DFT results

F in hcp Ru at the symmetric tilt grain boundary with boundary plane (10-13) and rotation axis [1-210], energetically preferred interstitial position, 0.67 nm² of boundary area per solute atom by DFT-r2SCAN (remark: this method missed its lab check) -> E_seg vs. substitutional solute in bulk Ru (E_seg < 0: segregation favored) -0.28 eV
Ni segregant at the N-terminated Ru(0001)/TiN(111) coincidence interface, solute occupying an Ru site 0.8 Å from the interface plane, one per 1.01 nm², surface cells matched 16:13, rotated by 13.9°, TiN strained 0.3% and 0.3% by DFT-r2SCAN (remark: not checked against measurements; an idealized interface, with no sites tried inside the TiN) -> E_seg vs. substitutional solute in bulk Ru (E_seg < 0: segregation favored) -0.46 eV